Simulation summary

When hexagonal tungsten molybdenum telluride WMoTe4 in P-6m2 is calculated with rev-vdW-DF2 (remark: doubtful), the mh* (harmonic average over directions) is 0.548 m₀.
We ran revPBE on tetragonal barium indium niobium oxide Ba2InNbO6 in P4/mmm (biaxial ε∥ = +2%, (001) plane) and found that its mh* (harmonic average over directions) is 0.701 m₀.
We ran LDA on HfSiO4 in P2 (remark: doubtful) and found that its mh* (harmonic average over directions) is 2.146 m₀.
When AgAuO in Cmme (+1.6% uniaxial strain along [100]) is calculated with PBEsol, the mh* (harmonic average over directions) is 0.257 m₀, the E(ε) − E(0) is 0.373 meV per atom and the uniaxial tensile stress (negative in compression) is 0.445 GPa.
When TaNb2VO10 in Pm (at 1.5 GPa) is calculated with PBE, the mh* (harmonic average over directions) is 2.366 m₀.
When monoclinic magnesium yttrium niobium oxide Mg2YNbO6 in Cc is calculated with r2SCAN+rVV10, the mh* (harmonic average over directions) is 3.997 m₀.
When tetragonal barium tin titanium oxide Ba3Sn2TiO9 in P4/mmm (biaxial ε∥ = -0.8%, (100) plane) is calculated with PBEsol (remark: doubtful), the mh* (harmonic average over directions) is 1.171 m₀.
When trigonal copper gallium indium oxide Cu2GaInO4 in P-3m1 is calculated with vdW-DF-cx (remark: doubtful), the mh* (harmonic average over directions) is 3.323 m₀.
When rhombohedral indium scandium aluminum oxide InSc2AlO6 in R3 is calculated with LDA, the mh* (harmonic average over directions) is 1.711 m₀.
When hexagonal La2O2S (+2.4% [0001] uniaxial strain, lateral dimensions fixed) is calculated with PBEsol, the mh* (harmonic average over directions) is 1.398 m₀, the E(ε) − E(0) is 5.288 meV per atom and the uniaxial tensile stress (negative in compression) is 3.822 GPa.
We ran PBE+D3(BJ) on trigonal HfZrS3Se in P3m1 (-1% [0001] uniaxial strain) and found that its mh* (harmonic average over directions) is 0.294 m₀, its E(ε) − E(0) is 0.389 meV per atom and its uniaxial tensile stress (negative in compression) is -0.479 GPa.
We ran r2SCAN on monoclinic Zr2HfGeO8 in Cm (same cell size and shape as Zr2TiGeO8) (remark: doubtful) and found that its mh* (harmonic average over directions) is 5.185 m₀.
We ran BLYP+U on orthorhombic strontium hafnium titanium oxide Sr2HfTiO6 in Amm2 (+3% biaxial strain in (001), no Poisson relaxation) (remark: doubtful) and found that its mh* (harmonic average over directions) is 1.645 m₀.
When monoclinic SnGeSi2O8 in Pm (+2.4% [001] uniaxial strain) is calculated with r2SCAN, the mh* (harmonic average over directions) is 1.505 m₀, the E(ε) − E(0) is 3.880 meV per atom and the uniaxial tensile stress (negative in compression) is 5.893 GPa.
When ZrSiGeO6 in P2 is calculated with LDA (remark: doubtful), the mh* (harmonic average over directions) is 2.536 m₀.
When CsLiS2 in P3m1 is calculated with LDA, the mh* (harmonic average over directions) is 1.994 m₀.
We ran r2SCAN on a free-standing 2D crystal of MoSTe and found that its mh* (harmonic average over directions) is 3.630 m₀.
When trigonal InGa3Se3S in P3m1 (biaxial ε∥ = +2.25%, (0001) plane) is calculated with PBE+D3(BJ), the mh* (harmonic average over directions) is 0.207 m₀, the E(ε) − E(0) is 7.384 meV per atom and the average in-plane stress (σxx + σyy)/2 (tensile > 0) is 2.116 GPa.
We ran PBEsol on tetragonal barium hafnium zirconium oxide Ba2HfZrO6 in P4/mmm (remark: doubtful) and found that its mh* (harmonic average over directions) is 1.163 m₀.
We ran r2SCAN on HfTi2SiO8 in Pm (+1.5% uniaxial strain along [010]) and found that its mh* (harmonic average over directions) is 1.770 m₀, its E(ε) − E(0) is 2.614 meV per atom and its uniaxial tensile stress (negative in compression) is 5.594 GPa.
We ran PBE on cubic rubidium lithium tantalum oxide RbLiTa2O6 in Fm-3m (same cell size and shape as CsLiTa2O6) (remark: doubtful) and found that its mh* (harmonic average over directions) is 1.554 m₀.
We ran GLLB-SC on K2NaGaP2 in Ibam (+3% uniaxial strain along [010]) (remark: doubtful) and found that its mh* (harmonic average over directions) is 0.858 m₀.
We ran rev-vdW-DF2 on orthorhombic SiSe2 and found that its mh* (harmonic average over directions) is 1.216 m₀.
We ran PBEsol on orthorhombic potassium copper antimonide K2CuSb in Cmcm and found that its mh* (harmonic average over directions) is 1.306 m₀.
We ran r2SCAN+rVV10 on rhombohedral GaB4N5 in R3m (biaxial ε∥ = -1%, (10-10) plane) and found that its mh* (harmonic average over directions) is 0.897 m₀.
When monoclinic aluminum scandium indium nitride Al2ScInN4 in P2/m (+2.4% [001] uniaxial strain) is calculated with PBEsol (remark: doubtful), the mh* (harmonic average over directions) is 0.747 m₀.
When trigonal yttrium scandium gallium nitride Y3Sc2GaN6 in P3m1 is calculated with PBEsol (remark: doubtful: the gap is so narrow that the bands may be inverted), the mh* (harmonic average over directions) is 0.542 m₀.
We ran PBE on CdInS2Cl in P2/m and found that its mh* (harmonic average over directions) is 0.928 m₀.
When orthorhombic SnGeSSe in Pmn21 is calculated with LDA, the mh* (harmonic average over directions) is 0.317 m₀.
When orthorhombic La2Ti2O7 in Cmc21 (-2.4% [010] uniaxial strain) is calculated with PBEsol (remark: doubtful), the mh* (harmonic average over directions) is 2.075 m₀.
When monoclinic GaAl2As2P in Cm is calculated with PBE, the mh* (harmonic average over directions) is 0.218 m₀.
We ran PBE+D3(BJ) on monoclinic Sb4Se3SI4 in Pm (+2% [100] uniaxial strain) and found that its mh* (harmonic average over directions) is 0.901 m₀, its E(ε) − E(0) is 0.984 meV per atom and its uniaxial tensile stress (negative in compression) is 0.540 GPa.